| compound | case | functional | remark | result |
|---|---|---|---|---|
| α-cristobalite SiO$_2$(101) surface with 4.9 single silanol groups/nm² | reaction O-SiCl3* + N2H4 → O-SiCl2(NHNH2)* + HCl (co-reactant's ligand exchange; following O-H* + SiCl4 → O-SiCl3* + HCl; the grafted Si is bonded to one O of the surface), 1.63 nm² cell | transition-state theory on HSE06-D3(BJ)//r2SCAN+rVV10 with a ωB97M-V cluster correction | r2SCAN+rVV10 missed its lab check on barriers; a lower path may exist; the products lie above the transition state | log10 of the number of barrier crossings per second per free site from the gas at 1 Torr and 200 °C 2.5; log10 of the number of barrier crossings per second per free site from the gas at 1 Torr and 300 °C 2.2; log10 of the number of barrier crossings per second per free site from the gas at 1 Torr and 400 °C 2.0; log_10 k(100 °C) for barrier crossing by the adsorbed reactant (k in s⁻¹) 2.4; log_10 k(200 °C) for barrier crossing by the adsorbed reactant (k in s⁻¹) 4.4; log_10 k(300 °C) for barrier crossing by the adsorbed reactant (k in s⁻¹) 5.7 |
| hydrogen-passivated silicon (111) surface | reaction GaCH3(g) + H* → GaH(CH3)* (insertion in a surface bond) at a surface Si atom, 1.15 nm² cell | transition-state theory on RPBE//r2SCAN+rVV10 | not checked against measurements | log10 of the number of barrier crossings per second per free site from the gas at 1 Torr, 400 °C -4.4; log10 of the number of barrier crossings per second per free site from the gas at 1 Torr, 600 °C -2.9; log10 of the number of barrier crossings per second per free site from the gas at 1 Torr, 800 °C -1.9; log10 of the number of barrier crossings per second per free site from the gas at 1 Torr, 1000 °C -1.2 |
| NH$_2$/H-terminated AlN(10$\bar{1}$0) (one NH$_2$ per surface Al, one H per surface N) | reaction N-AlCl2* + NH2 → N-AlCl(NH2)* + Cl (ligand's substitution by a radical; following N-H* + AlCl3 → N-AlCl2* + HCl; the grafted Al is bonded to one N and two NH2 of the surface), 0.93 nm² cell | transition-state theory on RPBE//r2SCAN+rVV10 | not checked against measurements; a barrierless path may exist; the products lie above the transition state | log10 of the number of barrier crossings per second per free site from the gas at 1 Torr and 100 °C -6.3; log10 of the number of barrier crossings per second per free site from the gas at 1 Torr and 200 °C -4.3; log10 of the number of barrier crossings per second per free site from the gas at 1 Torr and 300 °C -3.0; log10 of the number of barrier crossings per second per free site from the gas at 1 Torr and 400 °C -2.1 |
| α-Al$_2$O$_3$(0001) hydroxylated to 15.3 bridging OH/nm² | reaction O-Ta(NMe2)4* + H2O → O-Ta(NMe2)3(OH)* + HNMe2 (co-reactant's ligand exchange; following O-H* + Ta(NMe2)5 → O-Ta(NMe2)4* + HNMe2; the grafted Ta is bonded to one O of the surface), 1.37 nm² cell | transition-state theory on RPBE//r2SCAN+rVV10 | r2SCAN+rVV10 missed its lab check on barriers; a higher saddle may lie on the way | log10 of the number of barrier crossings per second per free site from the gas at 1 Torr and 100 °C -6.0; log10 of the number of barrier crossings per second per free site from the gas at 1 Torr and 200 °C -4.5; log10 of the number of barrier crossings per second per free site from the gas at 1 Torr and 300 °C -3.4; log10 of the number of barrier crossings per second per free site from the gas at 1 Torr and 400 °C -2.7 |
| clean Ge(001)-(2×1) surface | reaction B2H6(g) → BH3* + BH3* (dissociative adsorption; the two halves go to neighbouring atoms of two dimers in one row) at whichever two nearby dimer atoms give the lowest path (bare Ge and bare Ge), 2.56 nm² cell | transition-state theory on HSE06-D3(BJ)//r2SCAN+rVV10 | r2SCAN+rVV10 missed its lab check on barriers | log10 of the number of barrier crossings per second per free site from the gas at 1 Torr, 300 °C -1.1; log10 of the number of barrier crossings per second per free site from the gas at 1 Torr, 400 °C -0.4; log10 of the number of barrier crossings per second per free site from the gas at 1 Torr, 500 °C 0.0; base-10 logarithm of the rate constant (s⁻¹) at 300 °C, with an intermediate as the initial state 4.4; base-10 logarithm of the rate constant (s⁻¹) at 400 °C, with an intermediate as the initial state 5.9; base-10 logarithm of the rate constant (s⁻¹) at 500 °C, with an intermediate as the initial state 6.9 |